DFT results

SnSi₂ (P3m1, No. 156)
functional: HSE06 hybrid DFT
computed smallest direct gap: 0.713 eV